{"formula": "Si-Si bond-breaking attack of OH⁻(aq) on the SiH2(SiH3)-SiH3 cluster model of silicon", "case": "cluster-continuum, 1 added explicit waters, etchant at 1 M, addition–elimination via an adduct", "xc": "LC-ωPBE-D3(BJ)/SMD//B3LYP-D4", "remark": "this method missed its lab check; the vibrations don't confirm a saddle; with so few waters the barrier may be far off", "activation free energy at 25 °C (largest rise from the reactants or any earlier minimum) [kJ mol⁻¹]": 38.7, "base-10 logarithm of the per-bond Eyring rate in s⁻¹ at 25 °C and an etchant concentration of 1 mol L⁻¹": 6.0}
{"formula": "aqueous-phase reaction of HF2⁻ and NH4⁺ with the silicon cluster model SiF3-SiH3 that breaks the Si–Si bond", "case": "associative reaction path, 1 M etchant as a preformed complex, 3 added explicit waters", "xc": "ωB97M-V/SMD//B3LYP-D4", "remark": "this method missed its lab check", "activation free energy at 25 °C (largest rise from the reactants or any earlier minimum) [kJ mol⁻¹]": 58.0, "common logarithm of the transition-state theory (TST) rate per bond per second with 1 molar pre-associated etchant at 25 °C": 2.6}
{"formula": "aqueous oxidation of the Si-Si bond of SiH2-SiH2 in the ring SiH2(SiH2)4 (a cluster model of amorphous silicon) by H2O2", "case": "etchant conc. 1 M, 3 added explicit waters, alternate to the lowest path located, single-step oxidation mechanism", "xc": "PBE0-D3(BJ)/SMD//B3LYP-D4", "remark": "this method missed its lab check", "activation free energy at 25 °C (largest rise from the reactants or any earlier minimum) [kJ mol⁻¹]": 119.7}
{"formula": "SiH3-GeH3 + NH4⁺/F⁻ (aqueous Si–Ge cleavage, SiGe cluster model)", "case": "associative reaction path, 1 M etchant as a preformed complex, 3 added explicit waters", "xc": "LC-ωPBE-D3(BJ)/SMD//B3LYP-D4", "remark": "this method missed its lab check; ωB97M-V's barriers for Ge and SiGe are far above those from measured etch rates", "activation free energy at 25 °C (largest rise from the reactants or any earlier minimum) [kJ mol⁻¹]": 91.6, "common logarithm of the transition-state theory (TST) rate per bond per second with 1 molar pre-associated etchant at 25 °C": -3.2}
{"formula": "the aqueous oxidation of the Si-H bond of Si(SiH3)(OH)2-H (a cluster model of silicon) by H2SO5", "case": "3 further explicit waters, etchant at 1 mol/L, its parts already together, an alternative to the lowest path found, one-step oxidation", "xc": "r²SCAN-D4/SMD//B3LYP-D4", "remark": "this method missed its lab check", "activation free energy at 25 °C (largest rise from the reactants or any earlier minimum) [kJ mol⁻¹]": 60.4}
{"formula": "the aqueous oxidation of the Ge-Ge bond of Ge(OH)3-GeH3 (a cluster model of germanium) by ClO⁻", "case": "3 further explicit waters, etchant at 1 mol/L, one-step oxidation", "xc": "PBE0-D3(BJ)/SMD//B3LYP-D4", "remark": "this method missed its lab check; only the oxidant's O transfer was searched, and its Cl transfer may be much faster; ωB97M-V's barriers for Ge and SiGe are far above those from measured etch rates", "activation free energy at 25 °C (largest rise from the reactants or any earlier minimum) [kJ mol⁻¹]": 67.6, "base-10 logarithm of the per-bond Eyring rate in s⁻¹ at 25 °C and an etchant concentration of 1 mol L⁻¹": 1.0}
{"formula": "the aqueous cleavage of the Si-O bond of SiH(GeH3)2-OH (a cluster model of SiGe) by HF2⁻", "case": "3 further explicit waters, etchant at 1 mol/L, associative path", "xc": "ωB97M-V/C-PCM//B3LYP-D4", "remark": "this method missed its lab check", "activation free energy at 25 °C (largest rise from the reactants or any earlier minimum) [kJ mol⁻¹]": 50.2, "base-10 logarithm of the per-bond Eyring rate in s⁻¹ at 25 °C and an etchant concentration of 1 mol L⁻¹": 4.0}
{"formula": "wet-etch step in which aqueous OH⁻ breaks the In-As bond of the InAs cluster model In(OH)2(H2O)-AsH2", "case": "hydrolytic pathway, 1 M etchant, 2 added explicit waters", "xc": "r²SCAN-D4/SMD//B3LYP-D4", "remark": "this method missed its lab check; the metal has fewer neighbors than in many solids, so may react far more easily than its film; the metal may hold too few waters; ωB97M-V's barriers on metals are below measured ones", "activation free energy at 25 °C (largest rise from the reactants or any earlier minimum) [kJ mol⁻¹]": 106.0, "base-10 logarithm of the per-bond Eyring rate in s⁻¹ at 25 °C and an etchant concentration of 1 mol L⁻¹": -5.8}
{"formula": "aqueous cleavage of the Si-C bond of SiF3-C6H5 (a cluster model of a low-k film, as made or after a plasma) by water", "case": "alt. to lowest path found, associative mechanism, pure H₂O, 3 additional explicit H₂O", "xc": "PBE0-D3(BJ)/SMD//B3LYP-D4", "remark": "this method missed its lab check", "activation free energy at 25 °C (largest rise from the reactants or any earlier minimum) [kJ mol⁻¹]": 116.3}
{"formula": "breaking of the Si-N bond by F⁻(aq) in silicon nitride modeled as the cluster SiF3-NHSiH3", "case": "extra explicit waters: 4, etchant: 1 M, mechanism: associative, path: alternative to the lowest found", "xc": "ωB97M-V/C-PCM//B3LYP-D4", "remark": "this method missed its lab check; ωB97M-V's Si-N barriers are far below those from measured etch rates", "activation free energy at 25 °C (largest rise from the reactants or any earlier minimum) [kJ mol⁻¹]": 45.7}
{"formula": "Si–Ge bond cleavage in SiF3-Ge(SiH3)3 (a cluster model of SiGe) by HF in aqueous solution", "case": "plus 3 explicit H2O, etchant conc. 1 M, proceeding associatively", "xc": "ωB97M-V/C-PCM//B3LYP-D4", "remark": "this method missed its lab check; B3LYP-D4 and ωB97M-V disagree, so the saddle may be misplaced; ωB97M-V's barriers for Ge and SiGe are far above those from measured etch rates", "activation free energy at 25 °C (largest rise from the reactants or any earlier minimum) [kJ mol⁻¹]": 80.4, "base-10 logarithm of the per-bond Eyring rate in s⁻¹ at 25 °C and an etchant concentration of 1 mol L⁻¹": -1.3}
{"formula": "Si-Si bond-breaking attack of HF2⁻(aq) on the SiH(SiH3)2-SiH3 cluster model of silicon", "case": "extra explicit waters: 6, etchant: 1 M, mechanism: associative, path: alternative to the lowest found", "xc": "LC-ωPBE-D3(BJ)/SMD//B3LYP-D4", "remark": "this method missed its lab check", "activation free energy at 25 °C (largest rise from the reactants or any earlier minimum) [kJ mol⁻¹]": 143.8}
{"formula": "the aqueous cleavage of the Ge-Se bond of GeH2(OH)-SeGeH3 (a cluster model of GeSe) by acid hydrolysis with H3O⁺", "case": "3 further explicit waters, etchant at 1 mol/L, an alternative to the lowest path found, associative path", "xc": "ωB97M-V/C-PCM//B3LYP-D4", "remark": "this method missed its lab check; a structure keeps a stray imaginary mode; probably too high, as the hydronium must stay beside the bond", "activation free energy at 25 °C (largest rise from the reactants or any earlier minimum) [kJ mol⁻¹]": 117.2}
{"formula": "the aqueous cleavage of the Ge-Si bond of GeH(SiH3)2-SiH3 (a cluster model of SiGe) by NH2O⁻", "case": "3 further explicit waters, etchant at 1 mol/L, direct path with no adduct", "xc": "LC-ωPBE-D3(BJ)/SMD//B3LYP-D4", "remark": "this method missed its lab check; ωB97M-V's barriers for Ge and SiGe are far above those from measured etch rates", "activation free energy at 25 °C (largest rise from the reactants or any earlier minimum) [kJ mol⁻¹]": 147.6, "base-10 logarithm of the per-bond Eyring rate in s⁻¹ at 25 °C and an etchant concentration of 1 mol L⁻¹": -13.1}
{"formula": "H3PO4-assisted hydrolysis of the Ge–Si bond in the SiGe cluster model Ge(SiH3)3-SiH3 in aqueous solution", "case": "3 extra explicit H2O, [etchant] = 1 M, direct route, no adduct", "xc": "r²SCAN-D4/SMD//B3LYP-D4", "remark": "this method missed its lab check; ωB97M-V's barriers for Ge and SiGe are far above those from measured etch rates", "activation free energy at 25 °C (largest rise from the reactants or any earlier minimum) [kJ mol⁻¹]": 192.0, "base-10 logarithm of the per-bond Eyring rate in s⁻¹ at 25 °C and an etchant concentration of 1 mol L⁻¹": -20.8}
{"formula": "reaction of the SiO2 model cluster Si(OSiH3)3-OSiH3 with two molecules of HF in water that breaks the Si–O bond", "case": "associative reaction path, 1 M etchant as a preformed complex, 3 added explicit waters", "xc": "ωB97M-V/C-PCM//B3LYP-D4", "remark": "this method missed its lab check", "activation free energy at 25 °C (largest rise from the reactants or any earlier minimum) [kJ mol⁻¹]": 77.7, "common logarithm of the transition-state theory (TST) rate per bond per second with 1 molar pre-associated etchant at 25 °C": -0.8}
{"formula": "Ge–Si bond oxidation reaction between Ge(SiH3)3-SiH3 (cluster representation of SiGe) and the aqueous H2O2/HF system", "case": "microsolvated by 3 additional waters, 1 M etchant with its components preassociated, oxidation via a stepwise route", "xc": "LC-ωPBE-D3(BJ)/SMD//B3LYP-D4", "remark": "this method missed its lab check; ωB97M-V's barriers for Ge and SiGe are far above those from measured etch rates", "activation free energy at 25 °C (largest rise from the reactants or any earlier minimum) [kJ mol⁻¹]": 135.2, "common logarithm of the transition-state theory (TST) rate per bond per second with 1 molar pre-associated etchant at 25 °C": -10.9}
{"formula": "wet-etch step in which aqueous HF2⁻ breaks the Si-O bond of the SiO2 cluster model SiF3-OSi(OH)3", "case": "no additional explicit waters, 1 M etchant, associative pathway", "xc": "LC-ωPBE-D3(BJ)/SMD//B3LYP-D4", "remark": "this method missed its lab check; with so few waters the barrier may be far off", "activation free energy at 25 °C (largest rise from the reactants or any earlier minimum) [kJ mol⁻¹]": 57.8, "base-10 logarithm of the per-bond Eyring rate in s⁻¹ at 25 °C and an etchant concentration of 1 mol L⁻¹": 2.7}
{"formula": "OH⁻-induced splitting of the Si–N bond of the water-solvated silicon nitride cluster Si(OH)3-NHSiH3", "case": "extra explicit waters: 4, etchant: 1 M, mechanism: associative, path: alternative to the lowest found", "xc": "r²SCAN-D4/SMD//B3LYP-D4", "remark": "this method missed its lab check; ωB97M-V's Si-N barriers are far below those from measured etch rates", "activation free energy at 25 °C (largest rise from the reactants or any earlier minimum) [kJ mol⁻¹]": 61.5}
{"formula": "the aqueous cleavage of the Si-O bond of Si(OH)2F-OSiH3 (a cluster model of SiO2) by water", "case": "no further explicit waters, etchant at 1 mol/L, an alternative to the lowest path found, associative path", "xc": "ωB97M-V/C-PCM//B3LYP-D4", "remark": "this method missed its lab check", "activation free energy at 25 °C (largest rise from the reactants or any earlier minimum) [kJ mol⁻¹]": 127.1}
{"formula": "peracetic-acid oxidation of the Si-C linkage in Si(OH)2F-CH2SiH3, a molecular model of SiC or SiCO, in aqueous solution", "case": "with 3 extra water molecules treated explicitly, 1 mol L⁻¹ etchant, oxidation via a multistep mechanism", "xc": "r²SCAN-D4/SMD//B3LYP-D4", "remark": "this method missed its lab check", "activation free energy at 25 °C (largest rise from the reactants or any earlier minimum) [kJ mol⁻¹]": 88.4, "base-10 logarithm of the per-bond Eyring rate in s⁻¹ at 25 °C and an etchant concentration of 1 mol L⁻¹": -2.7}